{"formula": "beta-N4Si3", "sg": "P63/m, no. 176", "case": "hydrogen interstitial (H_{i}), global-minimum configuration found for each charge state", "xc": "DFT-HSE06", "remark": "not checked against measurements", "minimum eigenvalue of the elastic dipole tensor P(q = -1), electron chemical potential at the VBM (positive for a defect that expands the host) [eV]": 3.0, "middle principal elastic dipole moment at charge -1, Fermi level at VBM (sign convention: positive expands the crystal) [eV]": 4.7, "largest eigenvalue of the defect force-dipole tensor at charge -1, with the Fermi level at the valence band edge (positive when the defect expands the lattice) [eV]": 12.2}
{"formula": "N2OSi2", "sg": "Cmc21, no. 36", "case": "antisite nitrogen on the oxygen sublattice (N_{O}), global-minimum configuration found for each charge state", "xc": "DFT-HSE06", "remark": "the supercell may bias an open shell's anisotropy; not checked against measurements", "minimum eigenvalue of the elastic dipole tensor P(q = +1), electron chemical potential at the VBM (positive for a defect that expands the host) [eV]": 0.3, "middle principal elastic dipole moment at charge +1, Fermi level at VBM (sign convention: positive expands the crystal) [eV]": 1.5, "largest eigenvalue of the defect force-dipole tensor at charge +1, with the Fermi level at the valence band edge (positive when the defect expands the lattice) [eV]": 3.5}
{"formula": "quartz-type GeO2", "case": "phosphorus dopant on a germanium site (P_{Ge}), global-minimum configuration found for each charge state", "xc": "DFT-r2SCAN", "remark": "not checked against measurements", "minimum eigenvalue of the elastic dipole tensor P(q = +1), electron chemical potential at the VBM (positive for a defect that expands the host) [eV]": -3.7, "middle principal elastic dipole moment at charge +1, Fermi level at VBM (sign convention: positive expands the crystal) [eV]": -2.5, "largest eigenvalue of the defect force-dipole tensor at charge +1, with the Fermi level at the valence band edge (positive when the defect expands the lattice) [eV]": -1.6}
{"formula": "AlN", "case": "strontium dopant on an aluminum site (Sr_{Al}), global-minimum configuration found for each charge state", "xc": "DFT-r2SCAN", "remark": "not checked against measurements", "minimum eigenvalue of the elastic dipole tensor P(q = +1), electron chemical potential at the VBM (positive for a defect that expands the host) [eV]": 19.1, "middle principal elastic dipole moment at charge +1, Fermi level at VBM (sign convention: positive expands the crystal) [eV]": 19.2, "largest eigenvalue of the defect force-dipole tensor at charge +1, with the Fermi level at the valence band edge (positive when the defect expands the lattice) [eV]": 25.6}
{"formula": "MnP-type NiSi", "case": "iron dopant on a nickel site (Fe_{Ni})", "xc": "DFT-PBEsol", "remark": "not checked against measurements", "algebraically smallest eigenvalue of Pij, the elastic dipole tensor (positive if the crystal expands) [eV]": -2.2, "P2, elastic dipole tensor eigenvalue with P1 ≤ P2 ≤ P3 (positive for expansion) [eV]": -1.8, "elastic dipole tensor, max. principal value (> 0 for expansion) [eV]": 1.4}
{"formula": "diamond cubic Si", "sg": "Fd-3m", "case": "vacancy of Si next to a vacancy of Si, in its lowest form at each charge", "xc": "DD-r2SCAN", "remark": "the spin is unsure", "minimum eigenvalue of the elastic dipole tensor P(q = -1), electron chemical potential at the VBM (positive for a defect that expands the host) [eV]": -27.7, "middle principal elastic dipole moment at charge -1, Fermi level at VBM (sign convention: positive expands the crystal) [eV]": -11.5, "largest eigenvalue of the defect force-dipole tensor at charge -1, with the Fermi level at the valence band edge (positive when the defect expands the lattice) [eV]": -7.6}
{"formula": "3C-CSi", "case": "nitrogen interstitial (N_{i}), global-minimum configuration found for each charge state", "xc": "DD-r2SCAN", "remark": "not checked against measurements", "minimum eigenvalue of the elastic dipole tensor P(q = +2), electron chemical potential at the VBM (positive for a defect that expands the host) [eV]": 10.1, "middle principal elastic dipole moment at charge +2, Fermi level at VBM (sign convention: positive expands the crystal) [eV]": 12.1, "largest eigenvalue of the defect force-dipole tensor at charge +2, with the Fermi level at the valence band edge (positive when the defect expands the lattice) [eV]": 22.2}
{"formula": "HfZrO4", "sg": "Pc", "case": "interstitial H, an ordered alloy, in the lowest form on its migration path", "xc": "DFT-PBEsol", "remark": "a rival form or path lies close; not checked against measurements", "minimum eigenvalue of the elastic dipole tensor P(q = +1), electron chemical potential at the VBM (positive for a defect that expands the host) [eV]": -2.1, "middle principal elastic dipole moment at charge +1, Fermi level at VBM (sign convention: positive expands the crystal) [eV]": 2.7, "largest eigenvalue of the defect force-dipole tensor at charge +1, with the Fermi level at the valence band edge (positive when the defect expands the lattice) [eV]": 5.0}
{"formula": "alpha-Ti", "sg": "P63/mmc", "case": "Re on Ti's site next to a vacancy of Ti, in the lowest form on its migration path", "xc": "DFT-PBEsol", "remark": "a rival form or path lies close; this method missed its lab check", "algebraically smallest eigenvalue of Pij, the elastic dipole tensor (positive if the crystal expands) [eV]": -16.7, "P2, elastic dipole tensor eigenvalue with P1 ≤ P2 ≤ P3 (positive for expansion) [eV]": -11.6, "elastic dipole tensor, max. principal value (> 0 for expansion) [eV]": 2.5}
{"formula": "α-quartz O2Si", "sg": "P3221, no. 154", "case": "phosphorus dopant on a silicon site (P_{Si}), global-minimum configuration found for each charge state", "xc": "DFT-r2SCAN", "remark": "not checked against measurements", "minimum eigenvalue of the elastic dipole tensor P(q = -1), electron chemical potential at the VBM (positive for a defect that expands the host) [eV]": -3.1, "middle principal elastic dipole moment at charge -1, Fermi level at VBM (sign convention: positive expands the crystal) [eV]": 2.2, "largest eigenvalue of the defect force-dipole tensor at charge -1, with the Fermi level at the valence band edge (positive when the defect expands the lattice) [eV]": 5.3}
{"formula": "HfO2", "sg": "Pca21", "case": "C on O's site next to C on O's site, in its lowest form at each charge", "xc": "DD-r2SCAN", "remark": "the supercell may bias an open shell's anisotropy; not checked against measurements", "minimum eigenvalue of the elastic dipole tensor P(q = +1), electron chemical potential at the VBM (positive for a defect that expands the host) [eV]": -2.9, "middle principal elastic dipole moment at charge +1, Fermi level at VBM (sign convention: positive expands the crystal) [eV]": 11.6, "largest eigenvalue of the defect force-dipole tensor at charge +1, with the Fermi level at the valence band edge (positive when the defect expands the lattice) [eV]": 24.3}
{"formula": "GaInO4Zn", "sg": "P2/m, no. 10", "case": "chromium dopant on a gallium site (Cr_{Ga}), cation-ordered cell, minimum-energy defect configuration for every charge state", "xc": "DD-r2SCAN", "remark": "the supercell may bias an open shell's anisotropy; not checked against measurements", "minimum eigenvalue of the elastic dipole tensor P(q = +1), electron chemical potential at the VBM (positive for a defect that expands the host) [eV]": -2.0, "middle principal elastic dipole moment at charge +1, Fermi level at VBM (sign convention: positive expands the crystal) [eV]": -0.2, "largest eigenvalue of the defect force-dipole tensor at charge +1, with the Fermi level at the valence band edge (positive when the defect expands the lattice) [eV]": 3.5}